initially unpassivated silver (111) surface with fluorine adsorbed to an areal density of 4.6 atoms/nm² (0.86 nm² cell) was studied in r2SCAN+rVV10 (remark: from a provisional projection), where its bond-averaged F–Ag ICOHP for added F with 3-fold Ag coordination in an fcc hollow equals -0.83 eV and its average ICOBI-derived bond order between an added F atom in an fcc hollow and its 3 bonded Ag neighbors equals 0.11.
Within TASK on r2SCAN geometries, ZnO:Ti (P6_3mc, N_Ti = 5.9×10²⁰ cm⁻³, substitutional on 1.39% of the Zn sublattice) (periodic array of neutral dopants, at the undoped r2SCAN lattice, no spin-orbit coupling) (remark: not checked against measurements) is found to have a height of the Fermi level above the conduction band bottom for rigid-band doping of the pure crystal to the same free-electron density of 1.139 eV and a g(E_F) of the undoped host in the rigid-band model at equal electron concentration of 2e+21 per eV per cm³.
Within HSE06 hybrid DFT, H_i in the interfacial region of HfO₂ on Ge(001) (3.8 Å into the amorphous HfO2 from interface 1, the upper (001) face of Ge against HfO2, bonded to 1 O at charge +1, bonded to 3 Hf at charge -1, Fermi level at the VBM of Ge, against H2 molecules) (remark: one site in one model; includes a wider rearrangement of the stack; its depth differs with its charge; not checked against measurements) is found to have a formation energy (q = +1) of -1.12 eV.
Within one-shot HSE06 on r2SCAN+rVV10 orbitals and geometries, an isolated slab with 6 metal-atom layers built from bulk ferroelectric Pca21 ZrO₂ in the (010) orientation (polar axis c, 2×1 cell, bare, doped with 1 Ti for Zr per 54 Å² cell, dopants in the second cation layer) (remark: not checked against measurements) is found to have a solution energy relative to rutile TiO₂ and monoclinic ZrO₂ of -0.307 eV per Ti.